Relaxed structures from a DFT study of Ta on In's site in InP (F-43m)

They can include metastable forms, forms that only their symmetry keeps from distorting, and reference structures, such as a clean host or a free molecule. Many lattices were held, and may come from another functional. Learned potentials proposed many of the starting structures, and made any amorphous part.

A supercell with the defect (107 In, 108 P and 1 Ta atoms, charge +2), relaxed in r2SCAN:
216
Lattice="0 0 17.7201 0 17.7203 0 -17.7203 0 0" pbc="T T T"
In -11.787 -0.001 0.001
In -5.933 0 0
In -8.86 2.959 0
In -2.967 2.967 0.042
In -5.901 5.901 0.004
In 0 5.933 0
In -14.761 8.86 0
In -8.86 8.86 0.001
In -2.959 8.86 0
In -11.82 11.82 0.004
In 0.001 11.788 0
In -14.754 14.754 0.041
In -8.86 14.761 0
Ta -17.717 17.716 0.002
P -16.336 1.388 1.384
P -1.388 16.335 1.385
P -10.331 1.479 1.479
P -4.446 1.473 1.473
P -13.307 4.413 1.48
P -7.384 4.431 1.475
P -1.473 4.446 1.473
P -16.242 7.389 1.479
P -10.342 7.378 1.475
P -4.431 7.384 1.475
P -13.289 10.337 1.475
P -7.378 10.342 1.475
P -1.478 10.331 1.479
P -16.247 13.274 1.473
P -10.337 13.289 1.475
P -4.413 13.307 1.48
P -13.274 16.247 1.473
P -7.389 16.242 1.479
In -8.86 0 2.959
In -2.968 0.043 2.968
In -11.809 2.951 2.95
In -5.92 2.964 2.964
In -0.043 2.967 2.968
In -14.77 5.911 2.951
In -8.861 5.908 2.956
In -2.964 5.921 2.963
In -11.812 8.86 2.956
In -5.908 8.861 2.956
In 0 8.86 2.959
In -14.756 11.8 2.964
In -8.86 11.812 2.956
In -2.95 11.809 2.951
In -17.679 14.754 2.966
In -11.8 14.757 2.964
In -5.912 14.77 2.951
In -14.754 17.679 2.966
P -13.308 1.479 4.412
P -7.383 1.475 4.431
P -1.473 1.472 4.447
P -16.241 4.413 4.413
P -10.341 4.427 4.428
P -4.431 4.431 4.431
P -13.292 7.38 4.428
P -7.384 7.384 4.429
P -1.475 7.383 4.431
P -16.245 10.337 4.431
P -10.336 10.336 4.429
P -4.427 10.341 4.428
P -13.289 13.289 4.431
P -7.38 13.292 4.428
P -1.479 13.308 4.413
P -16.247 16.247 4.446
P -10.336 16.245 4.431
P -4.413 16.241 4.413
In -5.9 0.004 5.901
In 0.001 -0.001 5.933
In -14.77 2.951 5.911
In -8.861 2.956 5.908
In -2.964 2.964 5.921
In -11.813 5.908 5.907
In -5.91 5.91 5.91
In -0.004 5.9 5.9
In -14.764 8.86 5.908
In -8.86 8.86 5.907
In -2.956 8.861 5.908
In -17.716 11.82 5.9
In -11.81 11.81 5.91
In -5.908 11.813 5.907
In -14.756 14.756 5.92
In -8.86 14.764 5.908
In -2.95 14.77 5.911
In -11.82 17.716 5.9
P -16.241 1.479 7.389
P -10.342 1.474 7.378
P -4.431 1.475 7.384
P -13.293 4.428 7.379
P -7.384 4.429 7.384
P -1.475 4.431 7.384
P -16.245 7.378 7.378
P -10.338 7.383 7.383
P -4.429 7.384 7.383
P -13.291 10.336 7.384
P -7.383 10.338 7.383
P -1.474 10.342 7.378
P -16.244 13.289 7.384
P -10.336 13.291 7.384
P -4.428 13.293 7.38
P -13.289 16.245 7.384
P -7.378 16.246 7.378
P -1.478 16.241 7.39
In -14.761 0 8.86
In -8.861 0 8.86
In -2.959 0 8.86
In -11.812 2.956 8.859
In -5.909 2.956 8.86
In 0 2.959 8.86
In -14.764 5.909 8.859
In -8.86 5.908 8.859
In -2.956 5.909 8.86
In -11.813 8.86 8.86
In -5.908 8.86 8.859
In 0.001 8.86 8.86
In -14.764 11.812 8.86
In -8.86 11.813 8.86
In -2.956 11.812 8.859
In -11.812 14.764 8.86
In -5.909 14.764 8.859
In 0 14.761 8.86
P -13.289 1.475 10.336
P -7.378 1.474 10.342
P -1.479 1.479 10.331
P -16.245 4.431 10.336
P -10.337 4.43 10.336
P -4.428 4.428 10.34
P -13.291 7.384 10.336
P -7.383 7.383 10.337
P -1.474 7.378 10.342
P -16.245 10.342 10.342
P -10.337 10.338 10.337
P -4.429 10.337 10.336
P -13.292 13.292 10.34
P -7.384 13.291 10.336
P -1.475 13.289 10.337
P -16.241 16.241 10.331
P -10.342 16.245 10.342
P -4.431 16.245 10.336
In -11.82 0.004 11.819
In 0 0 11.787
In -14.756 2.964 11.799
In -8.86 2.956 11.811
In -2.951 2.952 11.808
In -17.716 5.901 11.82
In -11.81 5.91 11.81
In -5.908 5.908 11.812
In -14.764 8.861 11.812
In -8.86 8.86 11.812
In -2.956 8.86 11.811
In -11.813 11.813 11.813
In -5.91 11.81 11.81
In -0.004 11.82 11.819
In -14.769 14.769 11.809
In -8.861 14.764 11.811
In -2.964 14.757 11.799
In -5.901 17.716 11.819
P -16.247 1.473 13.273
P -10.337 1.475 13.289
P -4.413 1.48 13.307
P -13.289 4.431 13.289
P -7.38 4.428 13.292
P -1.48 4.413 13.307
P -16.245 7.384 13.289
P -10.336 7.384 13.291
P -4.428 7.38 13.292
P -13.292 10.341 13.293
P -7.384 10.336 13.291
P -1.475 10.337 13.289
P -16.24 13.307 13.307
P -10.34 13.292 13.293
P -4.431 13.289 13.289
P -13.307 16.24 13.307
P -7.384 16.245 13.289
P -1.473 16.247 13.273
In -14.751 0.043 14.752
In -8.86 0 14.761
In -17.677 2.968 14.751
In -11.799 2.964 14.756
In -5.912 2.952 14.768
In -14.757 5.921 14.756
In -8.86 5.909 14.764
In -2.952 5.912 14.769
In -11.812 8.861 14.765
In -5.909 8.86 14.764
In 0 8.86 14.761
In -14.77 11.809 14.769
In -8.861 11.812 14.764
In -2.964 11.8 14.756
In -11.809 14.769 14.77
In -5.921 14.756 14.756
In -0.043 14.752 14.752
In -2.968 17.678 14.751
P -13.273 1.473 16.247
P -7.389 1.479 16.241
P -16.248 4.446 16.247
P -10.337 4.431 16.245
P -4.413 4.412 16.24
P -13.289 7.384 16.245
P -7.378 7.378 16.246
P -1.479 7.389 16.241
P -16.242 10.331 16.241
P -10.342 10.342 16.246
P -4.431 10.337 16.245
P -13.307 13.307 16.241
P -7.384 13.289 16.245
P -1.473 13.273 16.247
P -10.331 16.241 16.242
P -4.447 16.248 16.246
P -1.379 1.379 16.339
P -16.335 16.335 16.331
In -14.753 2.968 17.677
In -11.82 5.9 17.716
In -5.9 11.82 17.716
In -2.969 14.752 17.677
